Compound; Symmetry; Theory; Enthalpy of formation [eV per atom]
Eu3Ir4Ge4; I-43m; DFT (r2SCAN); -0.76
YAgSn2Se4; C2/m; HSEsol; -0.89
Sr6Sb3Cl; R-3c; r²SCAN+rVV10; -1.41
K4ZnP2; R-3m; DFT (r2SCAN); -0.53